First-principles data

LaBiAl2O6 [R32] by DFT-PBE -> mean electron effective mass 0.33 electron masses
rhombohedral YScO3 [R3c, no. 161], uniaxially strained by -2.25% along [0001], zero transverse strain by DFT-PBEsol -> mean electron effective mass 0.95 electron masses